According to DFT-r2SCAN, GeC7 (P-43m) (remark: doubtful: it includes the strain energy of another functional's geometry) has a mixing energy relative to Ge and C in the Fd-3m structure of 717.7 meV per atom.

At the DFT-PBE level, 3C-GeC shows a mixing energy relative to Ge and C in the Fd-3m structure of 377.7 meV per atom.